[ωB97M-V//ωB97X-D3(BJ)] the gas-phase dissociation W(CO)4(CNMe)⁺ → W(CO)4⁺ + CNMe, CNMe: methyl isocyanide (remark: not checked against measurements; far from the other functionals): reaction energy for dissociation at 0 K = 2.85 eV